V_O near the HfSiO<sub>4</sub>/Si(001) interface, amorphous HfSiO<sub>4</sub> side, 2.7 Å from Si/HfSiO<sub>4</sub> interface 1 at the upper Si(001) face, site with 2 Hf and 1 Si as bonded neighbors | DFT (r2SCAN) (remark: one site in one model; includes a wider rearrangement of the stack; not converged with the cell's size; a lower structure may be missing; the same calculation in HSE06 missed its lab check) | U_eff = E(q+1) + E(q−1) − 2E(q) at q = +1 -0.64 eV
interstitial O near the interface of SiO2 on 4H-SiC(1-100), 4.7 Å into the amorphous SiO2 from interface 2, bonded to 1 O + 1 Si at charge 0, bonded to 2 Si at charge -2 | HISS (remark: one site in one model; the same calculation in HSE06 missed its lab check) | U_eff = E(q+1) + E(q−1) − 2E(q) at q = -1 0.06 eV
N_Si point defect near the SiO<sub>2</sub>/Si(001) interface, Si side of interface 2, 1.4 Å in, site bound to 4 Si | TASK (remark: one site in one model; the same calculation in HSE06 missed its lab check) | U_eff = E(q+1) + E(q−1) − 2E(q) at q = 0 0.89 eV
arsenic vacancy near the interface between Al<sub>2</sub>O<sub>3</sub> and Ga-terminated GaAs(001), 7.6 Å into the GaAs from interface 1, the upper cation-terminated (001) face of GaAs against Al<sub>2</sub>O<sub>3</sub>, site bonded to 4 Ga | hybrid DFT (HSE06) (remark: one site in one model; the defect moves or rebonds away from this site; not converged with the cell's size; this method missed its lab check) | U_eff = E(q+1) + E(q−1) − 2E(q) at q = -1 0.66 eV | U_eff = E(q+1) + E(q−1) − 2E(q) at q = -2 -0.57 eV